{"compound": "tetragonal CdPbSeTe", "space_group": "P-4m2", "method": "PBEsol", "enthalpy of formation [eV/atom]": -0.3}